collision-limit rate theory on PBE0-D3(BJ)//ωB97X-D3(BJ) run on insertion reaction ScBr3 + SiF2 → Sc(SiBrF2)Br2 in the gas phase (remark: the same calculation in ωB97M-V missed its lab check on rates; no saddle was found, and the real rate may be far lower; a species has a lower isomer; one step's saddle wasn't found in DFT; may be far slower at low pressure; the bond is only partly broken in the product) finished: upper bound on log10 k_HPL at 100 °C (k in cm³/molecule/s) = -9.5, upper bound on log10 k_HPL at 200 °C (k in cm³/molecule/s) = -9.5, upper bound on log10 k_HPL at 300 °C (k in cm³/molecule/s) = -9.4, upper bound on log10 k_HPL at 400 °C (k in cm³/molecule/s) = -9.4
collision-limit rate theory on CCSD(T)//ωB97X-D3(BJ) run on gas-phase reaction Sc(OH)Br2 + H2O → Sc(OH)2Br + HBr (remark: the same calculation in ωB97M-V missed its lab check on rates; no saddle was found, and the real rate may be far lower; the pair may be trapped as a complex) finished: upper bound on log10 k_HPL at 100 °C (k in cm³/molecule/s) = -14.4, upper bound on log10 k_HPL at 200 °C (k in cm³/molecule/s) = -13.2, upper bound on log10 k_HPL at 300 °C (k in cm³/molecule/s) = -12.4, upper bound on log10 k_HPL at 400 °C (k in cm³/molecule/s) = -11.8
collision-limit rate theory on r2SCAN-D4//ωB97X-D3(BJ) run on the gas-phase ligand exchange NiH(tmeda)Cl + SiH4 → NiH2(tmeda) + SiH3Cl, tmeda: tetramethylethylenediamine (remark: not checked against measurements; no saddle was found, and the real rate may be far lower; a ground state's spin is unsure; needs a change of spin, so may be far slower; a second search found a slower path, over a saddle) finished: common logarithm of an upper bound on the second-order rate constant in cm³/molecule/s (100 °C, triplet reaction path, infinite-pressure limit) = -15.0, common logarithm of an upper bound on the second-order rate constant in cm³/molecule/s (200 °C, triplet reaction path, infinite-pressure limit) = -13.8, common logarithm of an upper bound on the second-order rate constant in cm³/molecule/s (300 °C, triplet reaction path, infinite-pressure limit) = -13.0, common logarithm of an upper bound on the second-order rate constant in cm³/molecule/s (400 °C, triplet reaction path, infinite-pressure limit) = -12.5
collision-limit rate theory on ωB97M-V//ωB97X-D3(BJ) run on bimolecular gas-phase exchange NiHCl + BH3 → NiH2 + BH2Cl (remark: not checked against measurements; no saddle was found, and the real rate may be far lower; a ground state's spin is unsure; the pair may be trapped as a complex) finished: upper bound on log10 k_HPL at 100 °C (k in cm³/molecule/s) = -16.1, upper bound on log10 k_HPL at 200 °C (k in cm³/molecule/s) = -14.6, upper bound on log10 k_HPL at 300 °C (k in cm³/molecule/s) = -13.6, upper bound on log10 k_HPL at 400 °C (k in cm³/molecule/s) = -12.9
collision-limit rate theory on PW6B95-D3(BJ)//ωB97X-D3(BJ) run on bimolecular gas-phase exchange TiH3F + AlH3 → TiH4 + AlH2F (remark: not checked against measurements; no saddle was found, and the real rate may be far lower; the pair may be trapped as a complex) finished: upper bound on log10 k_HPL at 100 °C (k in cm³/molecule/s) = -17.4, upper bound on log10 k_HPL at 200 °C (k in cm³/molecule/s) = -15.6, upper bound on log10 k_HPL at 300 °C (k in cm³/molecule/s) = -14.5, upper bound on log10 k_HPL at 400 °C (k in cm³/molecule/s) = -13.7
collision-limit rate theory on ωB97M-V//ωB97X-D3(BJ) run on gas-phase protonolysis CoCl2 + (CH3)3CNH2 → Co((CH3)3CNH)Cl + HCl (remark: this method missed its lab check on rates; no saddle was found, and the real rate may be far lower; the pair may be trapped as a complex) finished: upper bound on log10 k_HPL at 100 °C (k in cm³/molecule/s) = -21.3, upper bound on log10 k_HPL at 200 °C (k in cm³/molecule/s) = -18.8, upper bound on log10 k_HPL at 300 °C (k in cm³/molecule/s) = -17.2, upper bound on log10 k_HPL at 400 °C (k in cm³/molecule/s) = -16.0
collision-limit rate theory on r2SCAN-D4//ωB97X-D3(BJ) run on the gas-phase ligand exchange Mo((CH3)3CN)2Cl2 + BH3 → MoH((CH3)3CN)2Cl + BH2Cl (remark: not checked against measurements; no saddle was found, and the real rate may be far lower; the pair may be trapped as a complex) finished: upper bound on log10 k_HPL at 100 °C (k in cm³/molecule/s) = -12.5, upper bound on log10 k_HPL at 200 °C (k in cm³/molecule/s) = -11.5, upper bound on log10 k_HPL at 300 °C (k in cm³/molecule/s) = -10.9, upper bound on log10 k_HPL at 400 °C (k in cm³/molecule/s) = -10.5
collision-limit rate theory on r2SCAN-D4//ωB97X-D3(BJ) run on the gas-phase abstraction Si(OCH3)4 + Br → Si(OCH2)(OCH3)3 + HBr (remark: no saddle was found, and the real rate may be far lower) finished: upper bound on log10 k_HPL at 100 °C (k in cm³/molecule/s) = -10.4, upper bound on log10 k_HPL at 200 °C (k in cm³/molecule/s) = -9.8, upper bound on log10 k_HPL at 300 °C (k in cm³/molecule/s) = -9.6, upper bound on log10 k_HPL at 400 °C (k in cm³/molecule/s) = -9.5
collision-limit rate theory on PW6B95-D3(BJ)//ωB97X-D3(BJ) run on gas-phase reaction Rh(NH2)Cl2 + NH3 → Rh(NH2)2Cl + HCl (remark: the same calculation in ωB97M-V missed its lab check on rates; no saddle was found, and the real rate may be far lower; needs a change of spin, so may be far slower; the pair may be trapped as a complex; a second search found a slower path, over a saddle) finished: singlet-channel upper bound on log₁₀[k∞(100 °C)/(cm³ molecule⁻¹ s⁻¹)] = -15.7, singlet-channel upper bound on log₁₀[k∞(200 °C)/(cm³ molecule⁻¹ s⁻¹)] = -14.5, singlet-channel upper bound on log₁₀[k∞(300 °C)/(cm³ molecule⁻¹ s⁻¹)] = -13.7, singlet-channel upper bound on log₁₀[k∞(400 °C)/(cm³ molecule⁻¹ s⁻¹)] = -13.1
collision-limit rate theory on r2SCAN-D4//ωB97X-D3(BJ) run on bimolecular gas-phase exchange Hf(CH3)F3 + Al(CH3)3 → Hf(CH3)2F2 + Al(CH3)2F (remark: not checked against measurements; no saddle was found, and the real rate may be far lower; the pair may be trapped as a complex) finished: upper bound on log10 k_HPL at 100 °C (k in cm³/molecule/s) = -12.2, upper bound on log10 k_HPL at 200 °C (k in cm³/molecule/s) = -11.4, upper bound on log10 k_HPL at 300 °C (k in cm³/molecule/s) = -10.9, upper bound on log10 k_HPL at 400 °C (k in cm³/molecule/s) = -10.5
collision-limit rate theory on r2SCAN-D4//ωB97X-D3(BJ) run on gas-phase reaction TiH3Cl + H2 → TiH4 + HCl (remark: the same calculation in ωB97M-V missed its lab check on rates; no saddle was found, and the real rate may be far lower) finished: upper bound on log10 k_HPL at 100 °C (k in cm³/molecule/s) = -39.1, upper bound on log10 k_HPL at 200 °C (k in cm³/molecule/s) = -32.7, upper bound on log10 k_HPL at 300 °C (k in cm³/molecule/s) = -28.5, upper bound on log10 k_HPL at 400 °C (k in cm³/molecule/s) = -25.6
collision-limit rate theory on CCSD(T)//ωB97X-D3(BJ) run on gas-phase abstraction process Al(CH3CH(CH3)O)(CH3)2 + Br → Al(CH3C(CH3)O)(CH3)2 + HBr (remark: this method's rates of abstraction were about tenfold off measurements; no saddle was found, and the real rate may be far lower; the pair may be trapped as a complex) finished: upper bound on log10 k_HPL at 100 °C (k in cm³/molecule/s) = -11.5, upper bound on log10 k_HPL at 200 °C (k in cm³/molecule/s) = -10.7, upper bound on log10 k_HPL at 300 °C (k in cm³/molecule/s) = -10.2, upper bound on log10 k_HPL at 400 °C (k in cm³/molecule/s) = -9.8
collision-limit rate theory on PBE0-D3(BJ)//ωB97X-D3(BJ) run on the gas-phase protolysis Cu(hfac)(vtms) + N2H4 → Cu(NH2NH)(vtms) + Hhfac, Hhfac: hexafluoroacetylacetone (enol), hfac: hexafluoroacetylacetonate, vtms: vinyltrimethylsilane, SiC5H12 (remark: the same calculation in ωB97M-V missed its lab check on rates; no saddle was found, and the real rate may be far lower) finished: upper bound on log10 k_HPL at 100 °C (k in cm³/molecule/s) = -29.8, upper bound on log10 k_HPL at 200 °C (k in cm³/molecule/s) = -25.1, upper bound on log10 k_HPL at 300 °C (k in cm³/molecule/s) = -22.0, upper bound on log10 k_HPL at 400 °C (k in cm³/molecule/s) = -19.9
collision-limit rate theory on PBE0-D3(BJ)//ωB97X-D3(BJ) run on bimolecular gas-phase exchange Hf(CH3)2Cl2 + Al(CH3)3 → Hf(CH3)3Cl + Al(CH3)2Cl (remark: not checked against measurements; no saddle was found, and the real rate may be far lower; a second search found a slower path, over a saddle) finished: upper bound on log10 k_HPL at 100 °C (k in cm³/molecule/s) = -13.6, upper bound on log10 k_HPL at 200 °C (k in cm³/molecule/s) = -12.5, upper bound on log10 k_HPL at 300 °C (k in cm³/molecule/s) = -11.8, upper bound on log10 k_HPL at 400 °C (k in cm³/molecule/s) = -11.3
collision-limit rate theory on PW6B95-D3(BJ)//ωB97X-D3(BJ) run on gas-phase reaction ZrHF3 + H2 → ZrH2F2 + HF (remark: the same calculation in ωB97M-V missed its lab check on rates; no saddle was found, and the real rate may be far lower) finished: upper bound on log10 k_HPL at 100 °C (k in cm³/molecule/s) = -39.2, upper bound on log10 k_HPL at 200 °C (k in cm³/molecule/s) = -32.5, upper bound on log10 k_HPL at 300 °C (k in cm³/molecule/s) = -28.2, upper bound on log10 k_HPL at 400 °C (k in cm³/molecule/s) = -25.2
collision-limit rate theory on PBE0-D3(BJ)//ωB97X-D3(BJ) run on protolytic cleavage of a ligand from ScBr3 by (CH3)3CNH2 yielding Sc((CH3)3CNH)Br2 and HBr in the gas phase (remark: the same calculation in ωB97M-V missed its lab check on rates; no saddle was found, and the real rate may be far lower; the pair may be trapped as a complex) finished: upper bound on log10 k_HPL at 100 °C (k in cm³/molecule/s) = -22.2, upper bound on log10 k_HPL at 200 °C (k in cm³/molecule/s) = -19.8, upper bound on log10 k_HPL at 300 °C (k in cm³/molecule/s) = -18.2, upper bound on log10 k_HPL at 400 °C (k in cm³/molecule/s) = -17.1
collision-limit rate theory on ωB97M-V//ωB97X-D3(BJ) run on bimolecular gas-phase exchange Sc(C2H5)2Br + Zn(C2H5)2 → Sc(C2H5)3 + Zn(C2H5)Br (remark: not checked against measurements; no saddle was found, and the real rate may be far lower) finished: upper bound on log10 k_HPL at 100 °C (k in cm³/molecule/s) = -19.1, upper bound on log10 k_HPL at 200 °C (k in cm³/molecule/s) = -17.0, upper bound on log10 k_HPL at 300 °C (k in cm³/molecule/s) = -15.6, upper bound on log10 k_HPL at 400 °C (k in cm³/molecule/s) = -14.6
collision-limit rate theory on CCSD(T)//ωB97X-D3(BJ) run on bimolecular gas-phase exchange HfF4 + Ga(CH3)3 → Hf(CH3)F3 + Ga(CH3)2F (remark: not checked against measurements; no saddle was found, and the real rate may be far lower) finished: upper bound on log10 k_HPL at 100 °C (k in cm³/molecule/s) = -20.5, upper bound on log10 k_HPL at 200 °C (k in cm³/molecule/s) = -17.9, upper bound on log10 k_HPL at 300 °C (k in cm³/molecule/s) = -16.2, upper bound on log10 k_HPL at 400 °C (k in cm³/molecule/s) = -14.9
collision-limit rate theory on ωB97M-V//ωB97X-D3(BJ) run on bimolecular gas-phase exchange TaH2(CH3)Cl2 + AlH3 → TaH3Cl2 + AlH2(CH3) (remark: not checked against measurements; no saddle was found, and the real rate may be far lower; the pair may be trapped as a complex) finished: upper bound on log10 k_HPL at 100 °C (k in cm³/molecule/s) = -9.4, upper bound on log10 k_HPL at 200 °C (k in cm³/molecule/s) = -9.3, upper bound on log10 k_HPL at 300 °C (k in cm³/molecule/s) = -9.3, upper bound on log10 k_HPL at 400 °C (k in cm³/molecule/s) = -9.2
collision-limit rate theory on ωB97M-V//ωB97X-D3(BJ) run on gas-phase reaction ScBr3 + H2O2 → Sc(OOH)Br2 + HBr (remark: this method missed its lab check on rates; no saddle was found, and the real rate may be far lower) finished: upper bound on log10 k_HPL at 100 °C (k in cm³/molecule/s) = -9.4, upper bound on log10 k_HPL at 200 °C (k in cm³/molecule/s) = -9.4, upper bound on log10 k_HPL at 300 °C (k in cm³/molecule/s) = -9.3, upper bound on log10 k_HPL at 400 °C (k in cm³/molecule/s) = -9.3
collision-limit rate theory on ωB97M-V//ωB97X-D3(BJ) run on the gas-phase protolysis Al(NH2)2Cl + NH3 → Al(NH2)3 + HCl (remark: this method missed its lab check on rates; no saddle was found, and the real rate may be far lower) finished: upper bound on log10 k_HPL at 100 °C (k in cm³/molecule/s) = -20.6, upper bound on log10 k_HPL at 200 °C (k in cm³/molecule/s) = -18.2, upper bound on log10 k_HPL at 300 °C (k in cm³/molecule/s) = -16.6, upper bound on log10 k_HPL at 400 °C (k in cm³/molecule/s) = -15.5
collision-limit rate theory on PW6B95-D3(BJ)//ωB97X-D3(BJ) run on the gas-phase ligand exchange ScCl3 + GeH4 → ScHCl2 + GeH3Cl (remark: not checked against measurements; no saddle was found, and the real rate may be far lower) finished: upper bound on log10 k_HPL at 100 °C (k in cm³/molecule/s) = -29.9, upper bound on log10 k_HPL at 200 °C (k in cm³/molecule/s) = -25.2, upper bound on log10 k_HPL at 300 °C (k in cm³/molecule/s) = -22.1, upper bound on log10 k_HPL at 400 °C (k in cm³/molecule/s) = -19.9
collision-limit rate theory on CCSD(T)//ωB97X-D3(BJ) run on gas-phase reaction Ti(CH3)Cl3 + HCOOH → Ti(HCOO)(CH3)Cl2 + HCl (remark: the same calculation in ωB97M-V missed its lab check on rates; no saddle was found, and the real rate may be far lower; a second search found a slower path, over a saddle) finished: upper bound on log10 k_HPL at 100 °C (k in cm³/molecule/s) = -11.7, upper bound on log10 k_HPL at 200 °C (k in cm³/molecule/s) = -11.4, upper bound on log10 k_HPL at 300 °C (k in cm³/molecule/s) = -11.1, upper bound on log10 k_HPL at 400 °C (k in cm³/molecule/s) = -11.0
collision-limit rate theory on PBE0-D3(BJ)//ωB97X-D3(BJ) run on gas-phase reaction ZrHCl3 + H2 → ZrH2Cl2 + HCl (remark: the same calculation in ωB97M-V missed its lab check on rates; no saddle was found, and the real rate may be far lower) finished: upper bound on log10 k_HPL at 100 °C (k in cm³/molecule/s) = -35.8, upper bound on log10 k_HPL at 200 °C (k in cm³/molecule/s) = -29.9, upper bound on log10 k_HPL at 300 °C (k in cm³/molecule/s) = -26.0, upper bound on log10 k_HPL at 400 °C (k in cm³/molecule/s) = -23.2